Calculated properties

Within HSE06, Ag₇AuGa₂Sb (space group Cm) (remark: doubtful) is found to have an Au₈Ga₂Sb–Ag₈Ga₂Sb mixing energy (C2/m endmembers as reference) of -11.95 meV per atom. Within optB86b-vdW, WMoS2Te2 (space group Pm) is found to have a theoretical Eg of 0.56 eV. V_C× (site 3 of 6) in PbSi₂C₃ (space group P3m1) (36-atom supercell, referenced to the pure elements) was studied in PBEsol (remark: doubtful), where its defect formation energy equals -1.23 eV. Within r²SCAN+D3(BJ), a sheet of ordered Hf₀.₅Zr₀.₅SSe (space group Cm) (3-layer) (remark: doubtful) is found to have an electron affinity χ of 5.12 eV. W₄Mn₃Cr₅Ge₂Si₂ (space group Fmm2) was studied in HSE06, where its electronic DOS in a window of about ±0.4 eV centered on the Fermi energy equals 0.366 states/eV per atom, its degree of spin polarisation around EF equals 10.30 % and its largest single-site spin moment (m_max) equals 3.481 μB. Within r2SCAN, Cd₆Te₃S₂Se (space group Cm) is found to have an enthalpy of formation of -0.65 eV/atom. Within r2SCAN, Hf_Nb× (site 1 of 3) in Hf₂Ti₃Nb₃C₄ (space group P3m1) (periodic cell with 48 atoms) is found to have an average outward movement of the atoms coordinating the defect site of 0.029 Å and a maximum host-atom displacement of 0.079 Å. Within HSEsol, the (010) surface of Cs2Tl3Cl5 (space group C2/m) (6.8 Å film) is found to have a theoretical Eg of 3.75 eV. Within PBEsol, the CrPtNi₃ (010) surface (space group C2/m) (slab thickness = 3.6 Å) is found to have a surface energy per unit area of 2.72 J/m^2. A neutral Zn-on-Al antisite in Mg3ZnAl3Ge2 (space group P31m) (27-atom cell) was studied in EV93, where its electronic DOS in a window of about ±0.4 eV centered on the Fermi energy equals 0.284 states/eV per atom. Within PBEsol, the Pt₅Cu (100) surface (space group C2/m) (slab thickness = 5.8 Å) (remark: doubtful) is found to have an electronic DOS in a window of about ±0.2 eV centered on the Fermi energy of 1.481 states/eV per atom. Within HSE06, the (11-20) surface of Mg2Cd3S3Se2 (space group R3m) (6.2 Å film) is found to have a theoretical minimum direct band gap of 2.874 eV.